Simulation summary

AlSi29C29N (P31m, no. 157) was studied in derived from HSE06, and from the study of doping limits (r2SCAN, against HSE06's band edges), where its span between the two doping limits equals 0.57 eV.
Sr2CuO2I2 (I4/mmm) was studied in r2SCAN+U+rVV10, where its density equals 5.43 g/cm³ and its energy above competing phases equals -33 meV/atom.
Within r2SCAN meta-GGA, Cu2AuO3 (P2/m, no. 10) (remark: the magnetic order is undecided) is found to have a largest atomic moment of 0.58 μB, a magnetisation of 0.15 T and a size of the spin polarisation at Fermi level of 7 %.
Zn3WO6 (P-421m, no. 113) was studied in HSE06 hybrid DFT, where its calculated band gap equals 3.59 eV.
ZnV2O4 (I41/a, no. 88) was studied in r2SCAN+U, where its calculated band gap equals 1.39 eV.
Pd6Ge2Bi(0001) surface (P-62m, no. 189) was studied in r2SCAN meta-GGA, where its adsorption energy of whole H2 in r2SCAN equals -0.12 eV.
Fe3Co4Zn (P4/mmm, no. 123) was studied in r2SCAN meta-GGA, where its density equals 8.58 g/cm³, its energy above competing phases equals 29 meV/atom, its cohesive energy equals 4.45 eV/atom and its states at Fermi level equals 0.61 per eV per atom.
Fe2VGa (Fm-3m) was studied in r2SCAN meta-GGA, where its density equals 7.93 g/cm³, its energy above competing phases equals 18 meV/atom, its cohesive energy equals 4.37 eV/atom and its states at Fermi level equals 0.35 per eV per atom.
Within HSE06 hybrid DFT, (C6H10N2)Br2 (P-1) is found to have a calculated band gap of 4.73 eV.
Y3Pd2(100) surface (P4/mbm, no. 127) was studied in r2SCAN meta-GGA, where its work function equals 3.13 eV.
ordered Na0.5Li0.5CdAlF6 (P312, no. 149) was studied in r2SCAN+rVV10, where its formation energy equals -3.25 eV/atom.
Within r2SCAN meta-GGA, ScRe3N6 (P63/mcm) is found to have a formation energy of -0.64 eV/atom.